Computed values

HSE06 run on V3Ru3Ga2 in R3m finished: mean density of states in a window of roughly ±0.2 eV centred on E_F = 0.302 states/eV per atom
HISS run on cubic TaRuCoGa in F-43m, +2% (111) biaxial strain, out-of-plane dimension fixed finished: mean density of states in a window of roughly ±0.2 eV centred on E_F = 0.235 states/eV per atom, spin polarization near the Fermi level = 99.96 %, highest spin moment of any atom = 1.631 Bohr magnetons
LDA run on ZrTaAg8 in Cmmm finished: mean density of states in a window of roughly ±0.2 eV centred on E_F = 0.580 states/eV per atom
mBEEF run on tetragonal Ta2Ru4CoNi in P4/mmm, -3% strain along the [001] axis, no transverse cell relaxation finished: mean density of states in a window of roughly ±0.2 eV centred on E_F = 0.875 states/eV per atom, uniaxial stress σ (positive in tension) = -12.73 GPa